With r²SCAN on HSE06 geometries, we obtain for the S_O–N_O complex in zincite (ZnO) (charge 0, spin 1/2, about Cs symmetry, nucleus: Zn with 3 O at 1.96 Å and 1 S at 2.29 Å, 5.22 Å from the atom with the most spin) a ⁶⁷Zn quadrupolar coupling constant CQ of 13.7 MHz and a spin-up minus spin-down electron count in the atom's Voronoi cell of 0.015 electrons.